Computed values

Crystal, System, Functional, Remark, Result
substitutional O2 on the Se site in freestanding single-layer 1T-HfSe2, -, rev-vdW-DF2, "a shallow level, mostly set by the cell's size; depends on the cell's size; one charge is never the lowest in HSE06 (negative U); such values missed their lab check", transition level above valence band (-1/-2) 0.48 eV; transition level below conduction band (-1/-2) 0.09 eV; transition level relative to the vacuum level (-1/-2) -5.21 eV
gaseous Si(CH2SiMe3)F3, name: trifluoro(trimethylsilylmethyl)silane, PBE0-D3(BJ)//ωB97X-D3(BJ), not checked against measurements, vertical ionization energy 10.47 eV; adiabatic ionization energy 9.49 eV
the gas-phase reaction Ru3(CO)12 → 3 Ru(CO)4, -, r²SCAN-D4//PBE0-D3(BJ), not checked against measurements, dissociation enthalpy at 298 K 378.1 kJ/mol
Ta on Hf's site in a stack of monoclinic HfO2(001) between TaC(001) electrodes, "3.3 Å from the electrode's outer plane at interface 1, in the monoclinic HfO2, at a site bonded to 1 C + 5 O, 7.5×10¹³ per cm²", r²SCAN, one site in one model; the defect moves or rebonds away from this site; includes another atom's leaving its site; includes a wider rearrangement of the stack; another form of the defect shifts it differently; only its sign was checked against measurements, shift of the electron barrier (positive if the effective work function rises) 0.67 eV